Computed values

transition-state theory on r²SCAN+rVV10 gives the reaction Si-N + HCl → Si-Cl + H-N of one molecule with one Si-N bond in silicon-rich hydrogenated amorphous silicon nitride (SiN:H) with 13% H (modelled as Si52N56H16) (at one 1.71 Å bond picked as typical, with the attacked Si bonded to 4 N, and the leaving N to 3 Si at angles of 105° and 117° to the bond) (remark: not checked against measurements; the glass is a bond-switching model; may be several orders of magnitude too high; the attacked bond doesn't fully break; no tunnelling or back reaction) a log10 of the rate constant in s⁻¹ (once the molecule is beside the bond, 25 °C) of -26.2 and a log10 of the rate per bond in s⁻¹ (in equilibrium with the gas at 1 bar, 25 °C) of -32.9.
r²SCAN molecular dynamics predicts that the Se primary knock-on atom (PKA) in tungsten(IV) selenide (2H phase, one run with a 51.4 eV PKA bonded to 3 W atoms, 150-atom cell at 0 K, r2SCAN+rVV10 lattice constants, PKA launched ~3° off [10$\bar{1}$0] and 65° from the vector to a bonded neighbour, aimed 1.5 Å wide of the W atom 3.9 Å in front) has a potential energy over the perfect crystal's (at 6.06 fs) of 2.17 eV, a potential energy over the perfect crystal's (at 8.12 fs) of 3.62 eV, a potential energy over the perfect crystal's (at 12.34 fs) of 7.32 eV, a potential energy over the perfect crystal's (at 19.1 fs) of 14.95 eV, a potential energy over the perfect crystal's (at 27.01 fs) of 20.03 eV and a potential energy over the perfect crystal's (at 41.42 fs) of 15.79 eV.
DFT (r2SCAN) gives the W$_{Hf}$ defect in ferroelectric orthorhombic hafnium(IV) oxide (net magnetization 0 μB (q = -4), 1 μB (q = -5)) (remark: one charge is never the lowest (negative U); an unsure charge correction; one charge would lose its carrier to a band; from an extrapolated curve; such values missed their lab check) a relaxation energy (charge -5, from the geometry of charge -4) of 0.77 eV and a Huang Rhys factor (charge -5, from the geometry of charge -4) of 24.
r²SCAN ΔSCF on r²SCAN+rVV10 geometries predicts that a C atom (bonded to 3 H and C) of intact adsorbed butanal on bare Co(0001) surface (at a coverage of 1.19/nm²) (remark: not checked against measurements) has an initial-state part of the C 1s shift (relative to C bonded to 3 H and C in gaseous butanal, after adding the adsorbate-free surface's work function) of 0.74 eV.
r²SCAN+rVV10 predicts that a C atom (bonded to H and 2 C) of intact adsorbed acetylacetone (enol) on fluorinated anatase TiO2(101), with 5.2 terminal F and 5.2 bridging F per nm² (coverage 0.86 per nm²) (remark: a bond of the surface opens) has a bond length C-H of 1.08 Å, a shortest bond length C-C of 1.36 Å, a longest bond length C-C of 1.42 Å and a height above the adsorbate-free surface's top heavy atom of 1.8 Å.
r²SCAN molecular dynamics gives the recoil ejection of MgF from the surface of MgO(100) with 2 F substituted for each O at 2.8 per nm², from the bare surface (kick along the outward normal to the group MgF as a whole with ligands that it shared with its neighbours, which has 3 Mg-F and 1 F-Mg bonds to the surface and whose Mg is outermost, 1.41 nm² cell at 0 K, one trajectory after a recoil of 15.66 eV) a kinetic energy of the MgF along the normal (at 6.51 fs) of 14.79 eV, a kinetic energy of the MgF along the normal (at 13.23 fs) of 12.92 eV, a kinetic energy of the MgF along the normal (at 20.01 fs) of 10.86 eV, a kinetic energy of the MgF along the normal (at 26.69 fs) of 9.09 eV, a kinetic energy of the MgF along the normal (at 35.38 fs) of 7.24 eV and a kinetic energy of the MgF along the normal (at 44.93 fs) of 5.64 eV.
harmonic transition-state theory on rev-vdW-DF2 predicts that the reaction CoCp(CO)2* → CoCp(CO)* + CO* on Si-terminated CoSi2(111) precovered with 3.4 (Cp) per nm² (1.49 nm² cell) (remark: this method missed its lab check on clean surfaces' barriers; the barrier may be far too high, as the path may not begin at the reactant's lowest pose; the layer rearranges into a higher form than its reference, and a lower one may exist; the search may have missed a lower arrangement of the layer; may be too fast, as any rise to the separated fragments isn't counted) has a log10 of the forward rate constant in s⁻¹ (200 °C) of -3.0, a log10 of the forward rate constant in s⁻¹ (300 °C) of -0.6, a log10 of the forward rate constant in s⁻¹ (400 °C) of 1.0 and a log10 of the reaction probability per collision from the gas (300 °C, if the layer doesn't block it) of -12.6.
PBEsol ΔSCF on r²SCAN+rVV10 geometries gives an F atom (bonded to C, and to Si of the surface) of intact adsorbed CF4 on beta-Si$_{3}$N$_{4}$ (0001) (clean surface) (at a coverage of 0.67/nm²) (remark: not checked against measurements; the surface is metastable, as it has a lower form; at best metastable, as a reacted form is lower) a core-level F 1s binding-energy shift (relative to F bonded to C in gaseous CF4) of -0.37 eV.
HSE06 ΔSCF on r²SCAN+rVV10 geometries gives a surface O atom (bonded to H and 2 La, and to Si of the adsorbate; donating an H bond to Cl; 0.3 Å above the adsorbate-free surface's top heavy atom; one of 2 alike) beside reacted SiH2Cl2 (split into SiH2 (on O) and 2 × Cl (on La)) on hydroxylated hexagonal La$_{2}$O$_{3}$(0001) surface at a coverage of 10.0 OH nm⁻² (at a coverage of 0.83/nm²) (remark: its lab check passed, but had no case like this; one of several forms of this termination; the surface is metastable, as it has a lower form; the substrate's O line converged slowly; other products may be lower; a little less sure, as it converged slowly) a core-level O 1s binding-energy shift (relative to the substrate's own line) of 4.52 eV.
r²SCAN+rVV10 predicts that the removal of one surface atom as SrCl2(g) on initially bare tetragonal SrTiO3(001), SrO-ended, after replacing 7.4 O per nm² by 2 Cl each (1.21 nm² cell) (remark: not checked against measurements; a rebuilt layer, which a real surface needn't reach; an upper bound) has a removal energy (at the easiest site found, with any ligands taken from the surface) of 4.05 eV.
harmonic transition-state theory on rev-vdW-DF2 predicts that scission of surface-bound Ru(PF$_{3}$)$_{4}$ into surface-bound Ru(PF$_{3}$)$_{3}$ and PF$_{3}$ on the Al/Ru termination of RuAl(110) (remark: this method missed its lab check on barriers) has a log10 of the forward rate constant in s⁻¹ (200 °C) of 8.0, a log10 of the forward rate constant in s⁻¹ (300 °C) of 8.8, a log10 of the forward rate constant in s⁻¹ (400 °C) of 9.5 and a log10 of the backward rate constant in s⁻¹ (300 °C, per site at unit coverages) of 0.2.
DFT (r2SCAN) predicts that an O atom (bonded to 4 Zn; 2.75 Å from the defect) at an O vacancy with one H 3.7 Å away (charge -1; as H on metal; the missing O was bonded to 1 In, 1 Ga and 2 Zn; the metals nearest to the vacant site are Zn at 1.6 Å, In at 2.0 Å, In at 2.2 Å, Zn at 2.3 Å and Ga at 3.0 Å) in amorphous InGaZnO_x (In/Ga/Zn molar ratio 4/2/3) (remark: not checked against measurements; a learned potential made the glass; it may ionize in a larger cell; metals trap two of the electrons, and in HSE06 such forms are almost never as stable as charge +1; without the cell's charged background, about 0.2 eV higher per unit of positive charge; with the core hole its sign may differ) has an initial-state O 1s binding-energy shift (relative to its element's mean in the defect-free film) of -0.01 eV and an initial-state O 1s binding-energy shift (relative to the same atom without the defect) of -0.16 eV.
DFT (r2SCAN) gives Mo diffusing by the vacancy mechanism in titanium disilicide in Cmcm (on the Ti site, paired with a V_Ti, axes a < c < b) (remark: not checked against measurements) a solute-vacancy binding energy (positive if they attract) of 0.26 eV.
DFT (r2SCAN) gives diamond (Fd-3m structure) in which bismuth substitutes for 1.56% of the carbon atoms (2.8×10²¹ impurities per cubic centimeter) (neutral dopants arranged periodically, fixed undoped r2SCAN cell, without spin-orbit interaction) (remark: not checked against measurements; its carriers are neither clearly free nor bound) a dopant scattering potential for electrons (rms matrix element times cell volume, between states 0.88 Å⁻¹ apart and 0.00 eV from the band edge) of 19 eV Å³.
LAK on r²SCAN geometries predicts that an H atom (of a hydroxyl; nearest O at 1.023 and 1.49 Å; its O has Ga at 1.86 Å (which has 4 O), In at 2.11 Å (6 O)) at interstitial H (charge +1; as a hydroxyl; nearest metals Ga at 2.3 Å, In at 2.6 Å, In at 2.7 Å, In at 2.9 Å and In at 2.9 Å) in amorphous InGaZnO_x (In/Ga/Zn molar ratio 2/3/1) (remark: such values missed their lab check, which had only other elements; a learned potential made the glass) has a quadrupole coupling C_Q of ²H of 0.139 MHz and a field-gradient asymmetry η of 0.19.
r²SCAN ΔSCF on r²SCAN+rVV10 geometries gives a Cl atom (in Cl4Si2; bonded to Si, and to Cu of the surface) of reacted Si2Cl6 (split into Cl4Si2 (on Cu and O) and 2 × Cl (on Cu)) on clean Cu$_{2}$O(111) (at a coverage of 0.81/nm²) (remark: not checked against measurements; another termination may be more stable; the surface is metastable, as it has a lower form; other products may be lower) a core-level Cl 2p3/2 binding-energy shift (relative to Cl bonded to Si in gaseous Si2Cl6) of -1.35 eV, an initial-state part of the Cl 2p3/2 shift (relative to Cl bonded to Si in gaseous Si2Cl6) of 0.53 eV and a final-state (screening) part of the Cl 2p3/2 shift (relative to Cl bonded to Si in gaseous Si2Cl6) of -1.88 eV.
rev-vdW-DF2 gives Pt substituted for a single top-layer atom at the (111) face of ferromagnetic Ni a height of Pt above the clean surface's top atoms of 0.13 Å, a displacement of Pt from the lattice site of 0.13 Å, a distance from Pt to the nearest Ni of 2.51 Å, a Bader charge of Pt of -0.53 e, a change in the slab's magnetic moment of -0.3 μB and a largest displacement of a host atom of 0.04 Å.
RPBE predicts that a 2-atom Fe cluster on bare RuO2(110) (unreacted with the surface) (remark: the same calculation in r2SCAN+rVV10 missed its lab check; the slab's magnetism may be an artefact) has an energy of the heaped or upright form less the flat-lying form of 1.63 eV.
HSE06 on r²SCAN geometries gives a Ga atom (with a share of the trapped electrons; neighbours O at 1.91, 1.92 and 1.99 Å; nearest metal Zn at 2.53 Å; 1.58 Å from the defect) at an O vacancy with one H 2.5 Å away (charge -1; as H on metal; the missing O was bonded to 1 Ga and 2 Zn; the metals nearest to the vacant site are Ga at 1.6 Å, Zn at 1.7 Å, Zn at 2.2 Å, Ga at 2.9 Å and Ga at 3.3 Å) in amorphous gallium-zinc oxide (1:1 Ga:Zn) (remark: such values missed their lab check; a learned potential made the glass; metals trap two of the electrons) a quadrupole coupling C_Q of ⁷¹Ga of 39.8 MHz and a field-gradient asymmetry η of 0.49.
DFT (r2SCAN) predicts that F_i at the As core of the full 60° dislocation in gallium monoarsenide in F$\bar{4}$3m (Burgers vector 1/2⟨110⟩, line along ⟨110⟩, glide plane (111), core structure: glide set, with a 5/7 ring and a single period, one defect per 16.0 Å of line) has a distance from F to its nearest atom (at the core, charge +1) of 1.93 Å, a Löwdin charge of F (at the core, charge +1) of -0.50 e, a distance of its best site from the core's centre (charge +1) of 1.3 Å and an excess Voronoi volume of its best site in the clean core (charge +1) of 4.4 %.
HSE06 on r²SCAN geometries predicts that an O atom (bonded to 2 In and 1 Ga; 3.48 Å from the defect) at interstitial H (charge +1; as a hydroxyl; nearest metals In at 2.6 Å, In at 2.8 Å, In at 2.8 Å, Ga at 3.3 Å and In at 3.6 Å) in amorphous indium-gallium oxide (2:1 In:Ga) (remark: such values missed their lab check; a learned potential made the glass) has a quadrupole coupling C_Q of ¹⁷O of 5.27 MHz.
hybrid DFT (HSE06) predicts that an As vacancy near the interface of Al2O3 on In0.5Ga0.5As(110) (9.1 Å into the In0.5Ga0.5As from interface 2, the lower (110) face of In0.5Ga0.5As against Al2O3, at a site bonded to 2 Ga + 2 In) (remark: one site in one model; one charge is only metastable; this method missed its lab check; includes rebonding) has a mass-weighted displacement ΔQ between the charge states (+3/+1) of 18.8 amu^½ Å.
rev-vdW-DF2 gives Hf(NH$_{2}$)Cl$_{2}$* dissociation to Hf(NH)Cl$_{2}$* + H* on the HfN(100) surface exposing both Hf and N (remark: this method puts whole depositions too far uphill) a reaction energy (each species adsorbed separately) of -0.31 eV.
HSE06 on r²SCAN geometries predicts that an In atom (neighbours O at 2.05, 2.11, 2.13, 2.25 and 2.26 Å; nearest metal Ga at 3.01 Å; 5.11 Å from the defect) at an O vacancy with one H 3.7 Å away (charge 0; as H on metal; the missing O was bonded to 3 Ga; the metals nearest to the vacant site are Ga at 1.8 Å, Ga at 1.9 Å, In at 2.7 Å, Ga at 2.9 Å and Ga at 3.8 Å) in amorphous indium-gallium oxide (1:2 In:Ga) (remark: not checked against measurements; a learned potential made the glass; this method's Ga and In couplings were 30 to 70% too small in two measured radicals; the isotropic part lacks core polarization; this form is never the stable one in HSE06) has an isotropic ¹¹⁵In hyperfine coupling of 67.4 MHz, a principal ¹¹⁵In hyperfine value (smallest in size) of 66.0 MHz, a principal ¹¹⁵In hyperfine value (middle in size) of 66.2 MHz and a principal ¹¹⁵In hyperfine value (largest in size) of 69.9 MHz.
r²SCAN-D4/SMD//B3LYP-D4 predicts that the oxalic-acid wet-etch step cleaving the Ga-N bond of Ga(OH)$_{2}$(H$_{2}$O)-NHGa(OH)$_{2}$(H$_{2}$O), a cluster representing GaN, in water (3 additional explicit H₂O, etchant at 1 mol L⁻¹, path starting with binding of the new group at the metal center) (remark: this method missed its lab check; includes the metal's uptake of water; the metal may hold too few waters; forms with a further bridge, which can be much lower, were left out) has a Gibbs energy of the reactant complex relative to the separated reactants (25 °C) of -38.0 kJ/mol, a Gibbs energy of the first transition state relative to the separated reactants (Ga-O forms and H transfer, 25 °C) of -27.6 kJ/mol, a Gibbs energy of the first intermediate relative to the separated reactants (with the bond whole and a new group other than water on the metal, 25 °C) of -42.4 kJ/mol, a Gibbs energy of the second transition state relative to the separated reactants (Ga-O forms, 25 °C) of -39.2 kJ/mol, a Gibbs energy of the second intermediate relative to the separated reactants (with the bond whole and a new group other than water on the metal, 25 °C) of -85.4 kJ/mol and a Gibbs energy of the product complex relative to the separated reactants (25 °C) of -110.3 kJ/mol.
rev-vdW-DF2 gives surface-bound atomic sulfur on copper (100) (most favorable site, 1.7 S atoms nm⁻²) a vibrational frequency of S in the fixed host (lowest of three modes) of 206 cm⁻¹, a vibrational frequency of S in the fixed host (middle of three modes) of 212 cm⁻¹ and a vibrational frequency of S in the fixed host (highest of three modes) of 267 cm⁻¹.
rev-vdW-DF2 predicts that the reaction Ta(HN(CH3)2)(N(CH3)2)2(NH)* → Ta(N(CH3)2)2(NH)* + HN(CH3)2* on N-terminated ε-TaN(10-11) (remark: this method puts whole depositions too far uphill) has a reaction energy (each species adsorbed separately) of -1.08 eV.
HSE06 ΔSCF on r²SCAN+rVV10 geometries gives a surface Zn atom (bonded to 3 O, and to Si of the adsorbate; 0.3 Å above the adsorbate-free surface's top heavy atom) beside the adsorbed product of the step Si2Cl6 → SiCl3* + SiCl3* (SiCl3 = trichlorosilyl) on clean wurtzite ZnO(10$\bar{1}$0) (at a coverage of 0.75/nm²) (remark: its lab check passed, but had no case like this; the product may have lower forms) a core-level Zn 2p3/2 binding-energy shift (relative to the substrate's own line) of 0.79 eV.
rev-vdW-DF2//r²SCAN+rVV10 gives EtSH adsorbed on bare NiO(100) (coverage 0.73 per nm², intact) (remark: not checked against measurements; no Hubbard U) an adsorption energy (negative if bound) of -0.97 eV.
PBEsol on HSE06 geometries predicts that Ga on Si's site next to Mg on Si's site in 4H-SiC in P63mc (4H polytype, charge -1, spin 1, on the hexagonal site of Si and the quasi-cubic site of Si, about C1 symmetry, nucleus: Mg with 4 C at 2.06 to 2.16 Å, part of the defect, 2.11 Å from the atom with the most spin) (remark: the ground state is unsure; the isotropic part lacks core polarization) has an isotropic ²⁵Mg hyperfine coupling a of 1.97 MHz and an axial ²⁵Mg hyperfine coupling b (A∥ = a + 2b) of 1.35 MHz.
DFT (PBEsol) predicts that a single Ru adatom on two layers of pseudomorphic Cu on Pt(111) (remark: the adatom is metastable, as it's lower once it enters or rearranges the surface; the adatom is partly embedded, or the surface buckles under it; functionals disagree on its spin; the added element's arrangement is assumed) has a distance to the nearest Cu atom (at its lowest site) of 2.32 Å, a height above the clean surface's outermost atom (at its lowest site) of 0.11 Å, a Bader charge (at its lowest site) of -0.15 e and a magnitude of its Hirshfeld spin moment (at its lowest site) of 0.81 μB.
HSE06-D3(BJ)//r²SCAN+rVV10 gives the reaction Hf(acnac)2* + F* + Hacnac(g) → Hf(acnac)3* + HF(g) (acnac = 4-iminopent-2-en-2-olate) at a top Hf atom (originally bonded to 6 F) on HfF$_{4}$ (100) (periodic surface cell, 1.52 nm² in area) (remark: not checked against measurements; a state may be metastable) a reaction energy of the ligand's uptake of 1.16 eV.